formula; case; theory; remark; result
substitutional nitrogen (N_O) near the interface in an amorphous HfO₂-on-InGaZn₄O₇ stack, both layers amorphous; 1.7 Å into the amorphous HfO2 from interface 2, at a site bonded to 3 Hf; TASK; "one site in one model; a metastable level in HSE06; includes a wider rearrangement of the stack; the same calculation in HSE06 missed its lab check"; thermodynamic transition level ε(0/-1) relative to the valence band maximum of amorphous InGaZn₄O₇ 0.91 eV
near-interfacial O_i defect in an a-Al₂O₃/a-InGaZn₄O₇ stack; 0.1 Å into the amorphous Al2O3 from interface 1, bonded to 2 O at charge +2, bonded to 2 Al + 3 Zn at charge -2; DFT-HSE06; "one site in one model; a metastable level; not converged with the cell's size; its depth differs with its charge; this method missed its lab check"; "thermodynamic transition level ε(+2/+1) relative to the valence band maximum of amorphous InGaZn₄O₇ 1.54 eV; depth of the (+2/+1) defect level below the conduction band edge of amorphous InGaZn₄O₇ 0.94 eV; thermodynamic transition level ε(+2/+1) relative to the valence band maximum of amorphous Al₂O₃ 1.40 eV; depth of the (+2/+1) defect level below the conduction band edge of amorphous Al₂O₃ 4.04 eV"